gaseous Ni(CO)(PH3), name: carbonyl(phosphine)nickel by CCSD(T)//ωB97X-D3(BJ) (remark: not checked against measurements; a large triples correction) → adiabatic ionization energy (AIE) 7.09 eV
CoSi (P2_13), suspended (100)-oriented film, 0.66 nm in thickness,, 12 atomic layers, both faces Co/Si-terminated and cut 0.87 Å above the next Co/Si layer, with 5.2 N atoms/nm² adsorbed in an ordered layer on the top face, 300 K, current along the less conductive in-plane <100> axis by PBEsol on rescaled r2SCAN geometries (remark: not checked against measurements; functionals differ widely on its moments) → G_ball/W (ΔE_F = -0.2 eV) 1.03 G₀/nm, G_ball/W (ΔE_F = -0.1 eV) 2.44 G₀/nm, G_ball/W (ΔE_F = +0.1 eV) 2.21 G₀/nm, G_ball/W (ΔE_F = +0.2 eV) 2.32 G₀/nm
ScAl3 (Pm-3m), Fe diffusion by exchange with a vacancy, on Al's site, paired with a vacancy of Al by PBEsol on r2SCAN geometries (remark: not checked against measurements; activation energies built on it missed their lab check) → migration barrier in all three dimensions 1.57 eV, peak energy of the highest impurity–vacancy exchange step, measured from the most strongly bound impurity–vacancy pair 1.57 eV
the gas-phase dissociation GaMeBr2 → GaMeBr + Br by r2SCAN-D4//ωB97X-D3(BJ) (remark: not checked against measurements) → energy required to break the bond at T = 0 K 3.76 eV
Si(001)-(2×1):H at an in-plane strain of −3.0%, reaction SiH2(g) + H* → SiH3* (insertion in a surface bond) at a surface Si atom, 2.22 nm² cell by r2SCAN+rVV10 (remark: not checked against measurements; a structure isn't fully relaxed) → ΔE_ads before reaction (negative if bound) -1.19 eV, energy change on going from the separated reactants to the product -2.98 eV
bare β-Si3N4(0001), surface Si atom (bonded to 3 N, and to Br of the adsorbate; 0.3 Å below the adsorbate-free surface's top heavy atom) beside intact adsorbed HBr, coverage 0.67 per nm² by r2SCAN ΔSCF on r2SCAN+rVV10 geometries (remark: its lab check passed, but had no case like this; the surface is metastable, as it has a lower form; at best metastable, as a reacted form is lower) → Si 2p3/2 core-electron binding energy (CEBE) from the adsorbate-free substrate's vacuum level on a scale anchored to one measured line 107.18 eV, E_B(Si 2p3/2) − E_B(substrate Si 2p3/2) 0.37 eV, initial-state contribution to the substrate-referenced silicon 2p3/2 binding-energy shift 0.45 eV, ΔBE_final(Si 2p3/2) vs. substrate peak -0.08 eV
bare (0001)-oriented ruthenium surface, Cl atom (in BCl2; bonded to B, and to Ru of the surface; one of 2 alike) of the adsorbed product of the step BCl3 → BCl2* + Cl*, coverage 0.99 per nm² by r2SCAN ΔSCF on r2SCAN+rVV10 geometries (remark: not checked against measurements; the product may have lower forms) → Cl 2p3/2 CLS vs. B-bonded Cl in gas-phase BCl3 (WF of the adsorbate-free surface added) -2.69 eV, initial-state component of the Cl 2p3/2 binding energy shift with respect to Cl bound to B in gaseous BCl3, vacuum-referenced by adding the adsorbate-free surface's work function 0.57 eV, final-state contribution to the Cl 2p3/2 core-level shift relative to Cl bonded to B in gas-phase BCl3, with the work function of the adsorbate-free surface added -3.26 eV
gas-phase ion-pair formation e⁻ + MoO2Cl2(OMe2) → MoOCl2(OMe2)⁺ + O⁻ + e⁻ by PBE0-D3(BJ)//ωB97X-D3(BJ) (remark: not checked against measurements) → thermochemical onset at 0 K 11.48 eV
bare wurtzite ZnO(10-10), ordered monolayer of the phosphonic acid C12H27O3P (R-PO(OH)2 → RPO3H* + H*, R = dodecyl, H* on a surface anion), 3.98 molecules per nm², 2 per cell by rev-vdW-DF2 (remark: a proton has passed between the heads, so the equation gives their average form) → number of gauche defects in the tails 0 per cell, average number of bonds to the surface 1.5 per molecule, mean bond length between adsorbate O and surface Zn 1.94 angstrom
α-quartz SiO2, substitutional Mg impurity at the Si site complexed with a substitutional Sn impurity at the Si site, net spin 0 μB at charge 0 and 1 μB at charge -1 by HISS (remark: it has rearranged away from the named sites) → configuration coordinate displacement ΔQ for the 0/-1 transition 9.93 amu^½ Å, largest shift in atomic position between the relaxed 0 and -1 charge states 0.96 angstrom
a single Mo adatom on W(110) with In in a quarter of its top layer by r2SCAN+rVV10 (remark: the added element's arrangement is assumed) → energy change when the adatom swaps with a surface atom -1.211 eV
product complex in the WO2Cl + SiH3Cl abstraction channel of the gas-phase WO2Cl2 + SiH3 reaction, doublet by ωB97M-V//ωB97X-D3(BJ) (remark: not checked against measurements; strong spin-orbit coupling is left out) → relative enthalpy ΔH at 298 K (isolated reactants taken as zero) -65.5 kJ/mol
monoclinic HfO2, substitutional C impurity at the O site complexed with a substitutional C impurity at the O site, charge +1, spin 1/2, on the O site with 3 Hf at a mean 2.08 Å and the O site with 3 Hf at a mean 2.08 Å, about C1 symmetry, nucleus: Hf with 6 O at 2.04 to 2.25 Å and 1 C at 2.33 Å, 3.25 Å from the atom with the most spin by HSE06 (remark: hardly checked against measurements for such a metal; the orbital term is left out, and may be large; the isotropic part lacks core polarization) → A_iso(¹⁷⁷Hf) 57.2 MHz, ¹⁷⁷Hf dipolar HFC A_dip (A∥ = A_iso + 2A_dip) 4.57 MHz
an N dangling bond (backed by two Si) near the interface of Si3N4 on Si(001), 4.4 Å into the amorphous Si3N4 from interface 1, total charge 0, reaction: N• + H2 → N-H + H by r2SCAN+rVV10 (remark: one path at one site in one model; the products have a lower arrangement; not checked against measurements) → reverse activation energy 0.41 eV
free-standing (001) slab of polar orthorhombic (Pca21) Hf0.5Zr0.5O2 with 6 cation layers, polar axis c, Hf and Zr in alternate planes, 1×2 cell, with 1 × (F⁻ added on the positive face and O replaced by F on the negative face) per 53 Å² cell by one-shot HSE06 on r2SCAN+rVV10 orbitals and geometries (remark: not checked against measurements; includes the effect of the field from its faces' net charge; rough, as the bare film leaves this phase) → reaction energy per pair of surface charges added to the bare film, consuming HF and releasing H2O (negative = favorable) -0.523 eV
reaction Ni(iPr-dad)* → Ni(CH3CH(CH3)NCHCHNC(CH3)CH3)* + H* on Al/Ni-terminated NiAl(110), iPr-dad: 1,4-diisopropyl-1,4-diazabutadiene by r2SCAN+rVV10//rev-vdW-DF2 (remark: this method puts whole depositions too far uphill) → surface reaction energy ΔE, each adsorbate in its own cell 0.03 eV